First-principles data

Within rVV10, Nb2TiSnS8 (P-1) (+3% uniaxial strain along [001], other dimensions held) is found to have a computed bandgap of 0.00 eV.